Calculated properties

We ran r2SCAN on LiO7P2Tl (space group P2_1) and found that its mean Bader basin volume (Li) is 3.4 Å³, its mean Bader basin volume (Tl) is 15.3 Å³, its mean Bader basin volume (P) is 2.8 Å³ and its mean Bader basin volume (O) is 16.5 Å³.

When AuPd3Ti2 (space group P4mm) is calculated with r2SCAN, the mean Bader basin volume (Ti) is 9.6 Å³, the mean Bader basin volume (Pd) is 18.0 Å³ and the mean Bader basin volume (Au) is 20.2 Å³.

We ran r2SCAN on LaAu2In4 (space group Pnma) and found that its mean Bader basin volume (La) is 23.5 Å³, its mean Bader basin volume (Au) is 26.3 Å³ and its mean Bader basin volume (In) is 22.0 Å³.

We ran r2SCAN+rVV10 on C11H5N3O4 (space group P-1) and found that its mean Bader basin volume (C) is 9.3 Å³, its mean Bader basin volume (H) is 5.5 Å³, its mean Bader basin volume (O) is 14.6 Å³ and its mean Bader basin volume (N) is 17.2 Å³.

When C16H8F3I3N2 (space group Pc) is calculated with r2SCAN+rVV10, the mean Bader basin volume (C) is 10.3 Å³, the mean Bader basin volume (H) is 6.7 Å³, the mean Bader basin volume (N) is 15.6 Å³, the mean Bader basin volume (I) is 42.8 Å³ and the mean Bader basin volume (F) is 15.9 Å³.

We ran r2SCAN on AlF4Rb (space group P4/mmm) and found that its mean Bader basin volume (Rb) is 24.6 Å³, its mean Bader basin volume (Al) is 3.0 Å³ and its mean Bader basin volume (F) is 14.1 Å³.

When YbNiGe (space group Pnma) is calculated with r2SCAN, the mean Bader basin volume (Yb) is 15.2 Å³, the mean Bader basin volume (Ni) is 16.0 Å³ and the mean Bader basin volume (Ge) is 20.3 Å³.

When Cu6GaGe (space group Pmm2) is calculated with r2SCAN, the mean Bader basin volume (Cu) is 11.7 Å³, the mean Bader basin volume (Ga) is 12.9 Å³ and the mean Bader basin volume (Ge) is 14.7 Å³.

We ran r2SCAN+rVV10 on C7H10F6O3 (space group P2_1) and found that its mean Bader basin volume (C) is 5.8 Å³, its mean Bader basin volume (H) is 4.8 Å³, its mean Bader basin volume (O) is 15.6 Å³ and its mean Bader basin volume (F) is 14.9 Å³.

When C4H4Br4O4Pb3 (space group Pbcn) is calculated with r2SCAN+rVV10, the mean Bader basin volume (Pb) is 23.5 Å³, the mean Bader basin volume (H) is 5.8 Å³, the mean Bader basin volume (C) is 6.8 Å³, the mean Bader basin volume (O) is 15.3 Å³ and the mean Bader basin volume (Br) is 34.2 Å³.

When BaAuIn6 (space group P4/mmm) is calculated with r2SCAN, the mean Bader basin volume (Ba) is 29.8 Å³, the mean Bader basin volume (Au) is 26.9 Å³ and the mean Bader basin volume (In) is 27.2 Å³.

When AgO4Te (space group Cccm) is calculated with r2SCAN, the mean Bader basin volume (Ag) is 18.2 Å³, the mean Bader basin volume (Te) is 9.0 Å³ and the mean Bader basin volume (O) is 15.0 Å³.

When Mg2PtSi2 (space group C2/m) is calculated with r2SCAN, the mean Bader basin volume (Mg) is 6.2 Å³, the mean Bader basin volume (Pt) is 29.2 Å³ and the mean Bader basin volume (Si) is 22.0 Å³.

When Ga5Mg5Zn2 (space group C2/m) is calculated with r2SCAN, the mean Bader basin volume (Mg) is 7.0 Å³, the mean Bader basin volume (Zn) is 21.3 Å³ and the mean Bader basin volume (Ga) is 28.6 Å³.

When In2O14P4Sr (space group C2/c) is calculated with r2SCAN, the mean Bader basin volume (Sr) is 17.1 Å³, the mean Bader basin volume (In) is 11.5 Å³, the mean Bader basin volume (P) is 2.8 Å³ and the mean Bader basin volume (O) is 15.6 Å³.

When C8H12Br2O (space group P-1) is calculated with r2SCAN+rVV10, the mean Bader basin volume (C) is 7.7 Å³, the mean Bader basin volume (H) is 6.2 Å³, the mean Bader basin volume (O) is 13.2 Å³ and the mean Bader basin volume (Br) is 33.8 Å³.

When CsGaI4 (space group I-4) is calculated with r2SCAN+rVV10, the mean Bader basin volume (Cs) is 41.9 Å³, the mean Bader basin volume (Ga) is 15.2 Å³ and the mean Bader basin volume (I) is 50.5 Å³.

When Y2AuGa7 (space group P4mm) is calculated with r2SCAN, the mean Bader basin volume (Y) is 17.2 Å³, the mean Bader basin volume (Au) is 26.4 Å³ and the mean Bader basin volume (Ga) is 18.7 Å³.

We ran r2SCAN on K3Nb2O9Pa (space group P-3m1) and found that its mean Bader basin volume (K) is 16.7 Å³, its mean Bader basin volume (Pa) is 15.3 Å³, its mean Bader basin volume (Nb) is 9.0 Å³ and its mean Bader basin volume (O) is 14.0 Å³.

When K4B2O5 (space group C2/c) is calculated with r2SCAN, the mean Bader basin volume (K) is 18.9 Å³, the mean Bader basin volume (B) is 1.8 Å³ and the mean Bader basin volume (O) is 17.7 Å³.

When Al2AmTe4 (space group P4/nbm) is calculated with r2SCAN+rVV10, the mean Bader basin volume (Al) is 8.0 Å³, the mean Bader basin volume (Am) is 26.0 Å³ and the mean Bader basin volume (Te) is 44.4 Å³.

When P2Rb2Sn (space group Ibam) is calculated with r2SCAN+rVV10, the mean Bader basin volume (Rb) is 31.1 Å³, the mean Bader basin volume (Sn) is 20.9 Å³ and the mean Bader basin volume (P) is 42.0 Å³.

When CGaScZr2 (space group P4/mmm) is calculated with r2SCAN, the mean Bader basin volume (Sc) is 11.4 Å³, the mean Bader basin volume (Zr) is 16.3 Å³, the mean Bader basin volume (Ga) is 30.7 Å³ and the mean Bader basin volume (C) is 15.3 Å³.

When Co7Fe9 (space group Pm-3m) is calculated with r2SCAN, the mean Bader basin volume (Fe) is 11.0 Å³ and the mean Bader basin volume (Co) is 11.9 Å³.

When Ac6Ge2MnS14 (space group P3) is calculated with r2SCAN+rVV10, the mean Bader basin volume (Mn) is 12.1 Å³, the mean Bader basin volume (Ac) is 23.9 Å³, the mean Bader basin volume (Ge) is 12.2 Å³ and the mean Bader basin volume (S) is 28.8 Å³.

When CaO8RbRu2 (space group P-3m1) is calculated with r2SCAN, the mean Bader basin volume (Rb) is 26.2 Å³, the mean Bader basin volume (Ca) is 12.1 Å³, the mean Bader basin volume (Ru) is 12.7 Å³ and the mean Bader basin volume (O) is 19.4 Å³.

When AgSnSe2 (space group R-3m) is calculated with r2SCAN, the mean Bader basin volume (Ag) is 19.1 Å³, the mean Bader basin volume (Sn) is 20.3 Å³ and the mean Bader basin volume (Se) is 26.4 Å³.

When ordered Mg0.5Zn4.5Ag (space group R-3m) is calculated with r2SCAN, the mean Bader basin volume (Mg) is 7.0 Å³, the mean Bader basin volume (Ag) is 19.3 Å³ and the mean Bader basin volume (Zn) is 15.3 Å³.

When Mg6O8Pd (space group Fm-3m) is calculated with r2SCAN, the mean Bader basin volume (Mg) is 4.5 Å³, the mean Bader basin volume (Pd) is 10.4 Å³ and the mean Bader basin volume (O) is 14.0 Å³.

When Cu4S3Tl (space group P4/mmm) is calculated with r2SCAN, the mean Bader basin volume (Tl) is 27.9 Å³, the mean Bader basin volume (Cu) is 12.2 Å³ and the mean Bader basin volume (S) is 21.1 Å³.

When TlMnTiCl6 (space group Cc) is calculated with r2SCAN+U+rVV10, the mean Bader basin volume (Tl) is 32.5 Å³, the mean Bader basin volume (Mn) is 11.2 Å³, the mean Bader basin volume (Ti) is 9.6 Å³ and the mean Bader basin volume (Cl) is 31.3 Å³.

When CoGe4Ir3Y2 (space group P-4m2) is calculated with r2SCAN, the mean Bader basin volume (Y) is 15.1 Å³, the mean Bader basin volume (Co) is 14.1 Å³, the mean Bader basin volume (Ir) is 23.1 Å³ and the mean Bader basin volume (Ge) is 15.1 Å³.